Calculated properties

r2SCAN meta-GGA run on SrAlGaPo4 (I222) finished: formation energy per atom = -0.70 eV per atom
HSE12s run on NiCu2Al (F-43m) finished: elastic constant C44 = 102.3 GPa, Poisson's ratio (Voigt–Reuss–Hill average) = 0.371
HSE06+D3 run on TeSe2 (R-3m), +1.5% uniaxial strain along [1-100] finished: theoretical min. direct gap = 0.583 eV, energy relative to the unstrained structure = 1.530 meV atom⁻¹, tension-positive uniaxial stress = 1.103 GPa
r2SCAN+D4 run on Fr2AgSbBr2Cl4 (I4/mmm) finished: effective mass of electrons = 0.34 m0